Simulation summary

BaFe6As4O20 (space group #6)
functional: r2SCAN+U
ΔE_f: -1.62 eV atom⁻¹

Li2IrTeSe5 (space group #14)
functional: r2SCAN+rVV10
ΔE_f: -0.60 eV atom⁻¹

KNa2Sc2TiSe6 (space group #12)
functional: r2SCAN
ΔE_f: -1.70 eV atom⁻¹

B2SeS2 (space group P21/c)
functional: r2SCAN+rVV10
ΔE_f: -0.37 eV atom⁻¹